DFT results

Formula & Space group & Case & Method & Remark & Result & measured \\
\hline
LiPdIn₂ & Fm3̄m, cubic & - & PBE & - & density 7.786 g/cm³; mean distance to the nearest neighbour 2.875 Å; lattice constant a 6.639 Å; mean distance from the Pd site to its 8 nearest neighbours 2.875 Å & - \\
Cd₂CrO₄ & Fmmm, orthorhombic & - & PBEsol & not the ground state & density 7.092 g/cm³; mean distance to the nearest neighbour 1.982 Å; lattice constant a 5.092 Å; lattice constant b 5.094 Å; lattice constant c 12.31 Å; mean distance from the Cr site to its 6 nearest neighbours 1.871 Å & - \\
tungsten digermanide (WGe₂) & I4/mmm, tetragonal & - & PBEsol & - & density 12.20 g/cm³; mean distance to the nearest neighbour 2.678 Å; lattice constant a 3.306 Å; lattice constant c 8.197 Å; mean distance from the Ge site to its 10 nearest neighbours 2.716 Å & density 12.1 g/cm³ (MoSi2 type, X-ray density, Ge-rich limit of homogeneity range, X-ray powder diffraction), a = 3.337, c = 8.276 Å (MoSi2 type, W-rich limit of homogeneity range, quenched from 77 kbar synthesis, X-ray powder diffraction) \\
Mn₃Co₆Al₂Sb & P3̄m1, trigonal & - & PBE & - & density 7.852 g/cm³; mean distance to the nearest neighbour 2.460 Å; lattice constant a 4.100 Å; lattice constant c 10.09 Å; mean distance from the Al site to its 8 nearest neighbours 2.498 Å & - \\
ScCdInC₂ & P4̄m2, tetragonal & - & PBE & - & density 5.602 g/cm³; mean distance to the nearest neighbour 2.368 Å; lattice constant a 3.973 Å; lattice constant c 5.562 Å; mean distance from the Cd site to its 4 nearest neighbours 2.327 Å & - \\
HfNbN₂ & P3̄m1, trigonal & - & r2SCAN & - & density 11.23 g/cm³; mean distance to the nearest neighbour 2.219 Å; lattice constant a 3.052 Å; lattice constant c 10.98 Å; mean distance from the Nb site to its 6 nearest neighbours 2.229 Å & - \\
Zr₂CrCN₂ & P3̄m1, trigonal & - & PBE & - & density 6.718 g/cm³; mean distance to the nearest neighbour 2.222 Å; lattice constant a 3.219 Å; lattice constant c 7.559 Å; mean distance from the Cr site to its 6 nearest neighbours 2.152 Å & - \\
InTiAs₂ & P3m1, trigonal & - & PBE & - & density 4.773 g/cm³; mean distance to the nearest neighbour 2.550 Å; lattice constant a 4.224 Å; lattice constant c 7.037 Å; mean distance from the Ti site to its 4 nearest neighbours 2.537 Å & - \\
PbRuO₃Se & Amm2, orthorhombic & - & PBEsol & - & density 7.723 g/cm³; mean distance to the nearest neighbour 2.075 Å; lattice constant a 3.371 Å; lattice constant b 6.488 Å; lattice constant c 8.557 Å; mean distance from the Se site to its 2 nearest neighbours 2.468 Å & - \\
fluorite calcium fluoride & - & (001) plane strained biaxially by -1% & PBE & - & density 3.139 g/cm³; mean distance to the nearest neighbour 2.376 Å; shortest distance from Ca to its first shell of neighbours 2.376 Å; longest distance from Ca to its first shell of neighbours 2.376 Å; strain normal to the (001) plane 0.535 % & unstrained CaF2 (CaF2 type, Fm-3m): density 3.18 g/cm³ \\
BaI2 & P-3m1 & - & r²SCAN+D3(BJ) & - & density 4.176 g/cm³; mean distance to the nearest neighbour 3.455 Å; lattice constant a 5.124 Å; lattice constant c 6.840 Å; shortest distance from Ba to another atom 3.455 Å & BaI2 (Pnma): density 5.15 g/cm³ (printed as specific gravity) \\
Pb₂SSe & R3̄m, rhombohedral & - & PBE & - & density 7.641 g/cm³; mean distance to the nearest neighbour 3.037 Å; lattice constant a 4.322 Å; lattice constant c 21.18 Å; mean distance from the Pb site to its 6 nearest neighbours 3.057 Å & - \\
Cd₅Mg₃Te₈ & Cm, monoclinic & - & PBE & - & density 4.832 g/cm³; mean distance to the nearest neighbour 2.835 Å; lattice constant a 30.47 Å; lattice constant b 4.661 Å; lattice constant c 8.041 Å; β of the conventional cell 94.92 ° & - \\
B2 NiTi & Pm3̄m, cubic & - & PBEsol & - & density 6.771 g/cm³; mean distance to the nearest neighbour 2.570 Å; lattice constant a 2.968 Å; shortest distance from Ni to another atom 2.570 Å & density 6.5 g/cm³ (β), a = 3.02 Å (CsCl type) \\
GaInN₂ & P6̄m2, hexagonal & - & PBEsol & - & density 6.733 g/cm³; mean distance to the nearest neighbour 2.058 Å; lattice constant a 3.564 Å; lattice constant c 4.764 Å; mean distance from the In site to its 3 nearest neighbours 2.058 Å & - \\
manganese disulfide (MnS₂) & Pa3̄, cubic & - & LDA & - & density 5.039 g/cm³; mean distance to the nearest neighbour 2.243 Å; lattice constant a 5.394 Å; mean distance from the S site to its 4 nearest neighbours 2.247 Å & MnS2 (hauerite (pyrite type), Pa-3): density 3.463 g/cm³ (natural mineral, specific gravity) \\
TiVHg & I4mm, tetragonal & - & PBEsol & - & density 10.06 g/cm³; mean distance to the nearest neighbour 2.764 Å; lattice constant a 2.772 Å; lattice constant c 12.86 Å; mean distance from the Ti site to its 12 nearest neighbours 2.852 Å & - \\
wurtzite gallium nitride & P6₃mc, hexagonal & 1.5 GPa & rVV10 & - & density 5.875 g/cm³; mean distance to the nearest neighbour 1.972 Å; shortest distance from Ga to another atom 1.972 Å & GaN (P63mc) at ambient pressure: density 6.095 g/cm³ \\
cubic perovskite potassium tantalate & - & (001) plane strained biaxially by -3.6% & PBEsol & - & density 7.439 g/cm³; mean distance to the nearest neighbour 2.102 Å; shortest distance from Ta to its first shell of neighbours 1.923 Å; longest distance from Ta to its first shell of neighbours 2.022 Å; strain normal to the (001) plane 1.349 % & unstrained KTaO3 (cubic perovskite, Pm-3m): density 7.012 g/cm³ \\
B₂NSb & R3m, rhombohedral & - & PBE & - & density 5.367 g/cm³; mean distance to the nearest neighbour 1.787 Å; lattice constant a 3.243 Å; lattice constant c 16.04 Å; mean distance from the Sb site to its 4 nearest neighbours 2.183 Å & - \\
PbCaCd₂O₄ & P4/mmm, tetragonal & - & PBEsol & - & density 7.381 g/cm³; mean distance to the nearest neighbour 2.289 Å; lattice constant a 4.304 Å; lattice constant c 6.512 Å; mean distance from the Pb site to its 8 nearest neighbours 2.760 Å & - \\
Ta3VS10 & Pm & - & LDA & - & density 4.809 g/cm³; mean distance to the nearest neighbour 2.266 Å; lattice constant a 7.528 Å; lattice constant b 4.726 Å; lattice constant c 9.373 Å; β of the conventional cell 108.8 ° & - \\
TlVCGe & R3m & - & PBEsol & - & density 7.213 g/cm³; mean distance to the nearest neighbour 2.079 Å; lattice constant a 3.832 Å; lattice constant c 18.46 Å; mean distance from the Tl site to its 3 nearest neighbours 2.312 Å & - \\
ZrPtSSe₃ & P3m1, trigonal & - & PBE+D3(BJ) & - & density 7.038 g/cm³; mean distance to the nearest neighbour 2.558 Å; lattice constant a 3.704 Å; lattice constant c 11.02 Å; mean distance from the Zr site to its 6 nearest neighbours 2.630 Å & - \\
CdZnPbO₄ & Pmma, orthorhombic & - & PBE & - & density 7.540 g/cm³; mean distance to the nearest neighbour 2.091 Å; lattice constant a 6.358 Å; lattice constant b 3.415 Å; lattice constant c 9.108 Å; mean distance from the Pb site to its 6 nearest neighbours 2.242 Å & - \\
Sn2PbSi5 & Cm & - & PBE & - & density 4.618 g/cm³; mean distance to the nearest neighbour 2.509 Å; lattice constant a 8.309 Å; lattice constant b 8.424 Å; lattice constant c 6.011 Å; β of the conventional cell 90.18 ° & - \\
Mg3ZnS4 & Cm & - & PBE & - & density 2.476 g/cm³; mean distance to the nearest neighbour 2.412 Å; lattice constant a 14.65 Å; lattice constant b 3.995 Å; lattice constant c 6.925 Å; β of the conventional cell 118.2 ° & - \\
thiospinel CuTi2S4 & Fd-3m & -1% biaxial strain in the (001) plane & r2SCAN & - & density 3.881 g/cm³; mean distance to the nearest neighbour 2.291 Å; shortest distance from Cu to its first shell of neighbours 2.232 Å; longest distance from Cu to its first shell of neighbours 2.232 Å; strain normal to the (001) plane 1.049 % & - \\
YLuO₃ & R32, rhombohedral & - & PBEsol & - & density 7.461 g/cm³; mean distance to the nearest neighbour 2.200 Å; lattice constant a 5.689 Å; lattice constant c 14.86 Å; mean distance from the Lu site to its 6 nearest neighbours 2.240 Å & - \\
SnPbSSe & R3m, rhombohedral & - & r2SCAN & - & density 6.725 g/cm³; mean distance to the nearest neighbour 2.965 Å; lattice constant a 4.240 Å; lattice constant c 20.79 Å; mean distance from the Pb site to its 6 nearest neighbours 3.034 Å & - \\
Ni2Si & Fm-3m & - & PBE & - & density 6.419 g/cm³; mean distance to the nearest neighbour 2.303 Å; lattice constant a 5.320 Å; mean distance from the Ni site to its 4 nearest neighbours 2.303 Å & Ni2Si (orthorhombic, Pnma): density 7.23 g/cm³ \\
B20 manganese monosilicide & - & (001) plane strained biaxially by +1% & PBEsol & - & density 6.082 g/cm³; mean distance to the nearest neighbour 2.268 Å; shortest distance from Si to its first shell of neighbours 2.268 Å; longest distance from Si to its first shell of neighbours 2.790 Å; strain normal to the (001) plane -0.539 % & unstrained MnSi (P213): density 5.9 g/cm³ (288 K) \\